{"compound": "ZrSiC2", "space_group": "Pm", "method": "PBEsol", "mean distance from the Zr site to its first shell of neighbours [Å]": 2.309}